Computed values

Task: estimate the r2SCAN result for a C dangling bond (backed by three Si) with added F near the interface of SiO2 on the polar faces of 4H-SiC (0.9 Å into the 4H-SiC from interface 2, the C face, (000-1), of 4H-SiC against SiO2) (remark: one site in one model; the site was built around H, so may be tight; a lower structure may be missing; not checked against measurements).
Answer: binding energy (positive if bound) relative to interstitial F 7.3 Å into the 4H-SiC (Fermi level at the VBM of 4H-SiC) 3.37 eV, binding energy (positive if bound) relative to interstitial F 7.3 Å into the 4H-SiC (Fermi level at mid-gap of 4H-SiC) 3.44 eV and binding energy (positive if bound) relative to interstitial F 7.3 Å into the 4H-SiC (Fermi level at the CBM of 4H-SiC) 1.03 eV